First-principles data

Within r2SCAN with HSE06 band edges, an O-site vacancy (V_O) in AgMoO2(PO4) (P2_1/c, no. 14) (site 4e at 0.04 0.16 0.76) is found to have a number of unpaired electrons per defect of charge +2 of 0.00, a number of unpaired electrons per defect of charge +1 of 1 and a number of unpaired electrons per defect of charge 0 of 0.00.
F on O's site in C14H14N12O6Zn (P-1) (site 2i at 0.31 0.17 0.0) was studied in r2SCAN+rVV10 with HSE06 band edges (remark: further charges may be stable), where its number of unpaired electrons per defect of charge +1 equals 0.00 and its number of unpaired electrons per defect of charge 0 equals 1.
Within r2SCAN with HSE06 band edges, Ta vacancy in AlTaO4 (I41md) (remark: further charges may be stable) is found to have a number of unpaired electrons per defect of charge +1 of 0.00, a number of unpaired electrons per defect of charge 0 of 1, a number of unpaired electrons per defect of charge -1 of 0.00, a number of unpaired electrons per defect of charge -2 of 1, a number of unpaired electrons per defect of charge -3 of 2 and a number of unpaired electrons per defect of charge -4 of 1.
Within r2SCAN with HSE06 band edges, Cl on O's site in CaCu2O4 (I41/a) (remark: further charges may be stable) is found to have a number of unpaired electrons per defect of charge +1 of 0.00 and a number of unpaired electrons per defect of charge 0 of 1.
Cr on Sn's site in Ca2TiSnSi2O10 (P-1) was studied in r2SCAN with HSE06 band edges, where its number of unpaired electrons per defect of charge +2 equals 0.00, its number of unpaired electrons per defect of charge +1 equals 1, its number of unpaired electrons per defect of charge 0 equals 2 and its number of unpaired electrons per defect of charge -1 equals 3.
Within r2SCAN with HSE06 band edges, N on O's site in SrZrO3 (Pnma) (site 8d at 0.21 0.54 0.71) (remark: further charges may be stable) is found to have a number of unpaired electrons per defect of charge +2 of 1, a number of unpaired electrons per defect of charge 0 of 1 and a number of unpaired electrons per defect of charge -1 of 0.00.
A K-site vacancy (V_K) in cubic potassium antimonide (Fm-3m, no. 225) (site 8c at 0.25 0.25 0.25) was studied in r2SCAN+rVV10 with HSE06 band edges (remark: further charges may be stable), where its number of unpaired electrons per defect of charge 0 equals 1 and its number of unpaired electrons per defect of charge -1 equals 0.00.
A substitutional La impurity at the Ca site (La_Ca) in dolomite (calcium magnesium carbonate) was studied in r2SCAN with HSE06 band edges, where its number of unpaired electrons per defect of charge +1 equals 0.00, its number of unpaired electrons per defect of charge 0 equals 1 and its number of unpaired electrons per defect of charge -1 equals 0.00.
Within r2SCAN with HSE06 band edges, Ge vacancy in Ba2GeO4 (P21/c) (remark: further charges may be stable) is found to have a number of unpaired electrons per defect of charge +3 of 1, a number of unpaired electrons per defect of charge +2 of 0.00, a number of unpaired electrons per defect of charge +1 of 1, a number of unpaired electrons per defect of charge 0 of 0.00, a number of unpaired electrons per defect of charge -2 of 0.00 and a number of unpaired electrons per defect of charge -3 of 1.
N on O's site in SrWO4 (P4/nbm) was studied in r2SCAN with HSE06 band edges, where its number of unpaired electrons per defect of charge +3 equals 2, its number of unpaired electrons per defect of charge +2 equals 1, its number of unpaired electrons per defect of charge +1 equals 0.00, its number of unpaired electrons per defect of charge 0 equals 1 and its number of unpaired electrons per defect of charge -1 equals 0.00.
Ca vacancy in Ca2Sb (I4/mmm) (site 4c at 0 0.5 0) was studied in r2SCAN+rVV10 with HSE06 band edges (remark: further charges may be stable), where its number of unpaired electrons per defect of charge 0 equals 2.
Within r2SCAN with HSE06 band edges, Rb on the Na site (Rb_Na) in Rb2NaAl6F21 (C2, no. 5) (remark: By its imaginary polar vibration the perfect crystal would distort at 0 K, and these numbers are for the undistorted form) is found to have a number of unpaired electrons per defect of charge +1 of 1 and a number of unpaired electrons per defect of charge 0 of 0.00.